Simulation summary

## Ta2TiGeSi5 (C2)
HSE06 results
mean density of states in a window of roughly ±0.2 eV centred on EF: 0.193 states/eV per atom